## BaGd₂Cl₈ in C2/m
r²SCAN+rVV10 results
V_zz at the Ba nucleus: 6.15 ×10²¹ V/m²
electric field gradient asymmetry η at the barium nucleus: 0.65
absolute value of eQV_zz/h at the barium nucleus: 35.1 MHz
highest ν_NQR(Ba): 18.7 MHz
V_zz at the Gd nucleus: 7.44 ×10²¹ V/m²
electric field gradient asymmetry η at the gadolinium nucleus: 0.11

## ScAlF₆ in R3̄
r²SCAN results
energy distance from the lowest conduction band to the next: 0.00 eV
hole mass: 6.5 mₑ
hole density-of-states effective mass: 15 mₑ
effective density of states at the valence band edge at 300 K: 1.4e+21 cm^-3
energy separation ΔE to the next valence band: 0.00 eV

## PdPtAgAu in R3m
r²SCAN results
interband part of Im ε(ω) at a photon energy of 3 eV: 9.0
interband part of Im ε(ω) at a photon energy of 5 eV: 4.7

## VRhIrGa in I-4m2
r²SCAN results
mean atoms-in-molecules (AIM) charge on V: 1.29 e
mean atoms-in-molecules (AIM) charge on Rh: -0.65 e
mean atoms-in-molecules (AIM) charge on Ir: -1.16 e
mean atoms-in-molecules (AIM) charge on Ga: 0.52 e

## Sr₂PtZrO₆ in Fm3̄m
r²SCAN results
hull distance: 0.0 meV atom⁻¹
energy of cohesion: 5.87 eV per atom
ρ_calc: 7.03 g/cm^3
ΔH_f (incl. SOC): -2.678 eV per atom

## LiLa2Ge4Si2 in Cmmm
r²SCAN results
CIELAB lightness L*: 81
a*: 1
b* value: 6
C* (CIELAB color): 6

## Cs₂RbAg₂Br₇ in I4/mmm
r²SCAN+rVV10 results
CIELAB lightness L*: 29
a*: 21
b* value: 23
C* (CIELAB color): 31

## KLiMnI4 in I-4
HSE results
calculated direct band gap: 4.06 eV
bandgap calculated with spin–orbit coupling (SOC): 3.88 eV

## YPdPt₂ in P4/mmm
r²SCAN results
reflectivity for light of wavelength 450 nm: 56 %
reflectivity for light of wavelength 550 nm: 56 %
reflectivity for light of wavelength 633 nm: 52 %
reflectivity for light of wavelength 650 nm: 50 %

## Ca₂CoNi₂As₃ in Immm
r²SCAN results
density of states at the Fermi level: 0.49 per eV per atom

## Mg3CdTe4 in P-4m2
r²SCAN+rVV10 shifted to the HSE06 gap results
index of refraction at 589 nm for light polarized perpendicular to the c-axis: 2.54
n (E ∥ c, λ = 589 nm): 2.53

## K5Cd3F12 in P-62m
r²SCAN results
density of states at the Fermi level: 0.53 per eV per atom

## C₂₄H₈O₆ in P2₁/c
HSE results
calculated energy gap: 1.6 eV

## Sr8Pd3Pt2 in Cmmm
r²SCAN results
Drude plasma frequency: 1.58 eV
RMS Fermi velocity: 4.58 ×10⁵ m/s
ρ_0 × λ: 94.0 ×10⁻¹⁶ Ω m²
minimum unscreened plasma frequency: 1.54 eV
largest principal plasma frequency: 1.64 eV
resistivity–mean free path product along the best axis: 89.8 ×10⁻¹⁶ Ω m²

## C₂₀H₁₆Cu₂N₄O₂₁V₈ in P1̄
r²SCAN+rVV10 results
elastic constant C24: -4.4 GPa
elastic constant C25: 1.3 GPa
elastic constant C26: -12.0 GPa
elastic constant C34: -6.1 GPa
elastic constant C35: 1.8 GPa
elastic constant C36: 1.4 GPa

## Ta₃CrB₈ in P6/mmm
r²SCAN results
σ_abs/V for a small spherical nanoparticle in water at λ = 400–700 nm: 18 μm²/μm³
σ_abs/V for a small spherical nanoparticle in water at λ = 700–1350 nm: 3.3 μm²/μm³

## CuAu14Sb in Amm2
r²SCAN results
volume: 18 Å³/atom

## ThHfN₂Se in P2₁/m
r²SCAN results
mean atoms-in-molecules (AIM) charge on Th: 2.44 e
mean atoms-in-molecules (AIM) charge on Hf: 2.34 e
mean atoms-in-molecules (AIM) charge on N: -1.75 e
mean atoms-in-molecules (AIM) charge on Se: -1.28 e

## Rb3Sc2CrS6 in C2/m
r²SCAN results
fully spin-polarised energy range at the top of the valence band: 0.03 eV
onset of opposite-spin states above the bottom of the conduction band: 0.10 eV

## La₂PdAs in Cmcm
r²SCAN+rVV10 results
unscreened Drude ħω_p: 3.01 eV
lowest unscreened intraband plasma energy over electric-field directions: 1.18 eV
lowest plasmon energy: 10.88 eV
solar absorptance at zero transmittance: 56 %
visible transmittance T_vis at a film thickness of 10 nm: 38 %
energy width ΔE of the hyperbolic window: 0.00 eV

## Rb2PdI3Br in Amm2
r²SCAN + SOC results
VB spin splitting: 7 meV
k-linear spin-splitting coefficient of the valence band: 0.15 eV Å
CB spin splitting: 0.00 meV

## Na₃Pb₂US₆ in C2/m
r²SCAN results
average Bader volume per Na atom: 9.8 Å³
average Bader volume per Pb atom: 24.4 Å³
average Bader volume per U atom: 18.6 Å³
average Bader volume per S atom: 32.6 Å³

## Cr2MoO8 in Cmm2
r²SCAN+U+rVV10 results
largest sphere-integrated spin magnetic moment: 0.78 Bohr magnetons
min E(other magnetic orders) − min E(altermagnetic orders): -8.1 meV per magnetic atom

## Ca₃Ni₂Ge₂ in Pbcm
r²SCAN results
maximum ρλ over the transport axes: 147 ×10⁻¹⁶ Ω m²